Computed values

At the PBEsol at r2SCAN's lattice level, O on F's site in CaF2 [Fm-3m] (charge -1, Td symmetry) shows an average O–Ca bond length over 4 bonds to the defect O of 2.208 Å.